compound	symmetry	method	atomic volume [A^3/atom]
Cd3HgMg4S2Se6	Cm	PBEsol	26.4
ScSi2TaO8	I-4m2, no. 119	SevenNet-0+D3(BJ) (machine-learned potential)	10.5
MgAl2Te4	Ama2, no. 40	r2SCAN	32.9
bismuth oxysulphide	Pnnm, no. 58	r2SCAN	18.1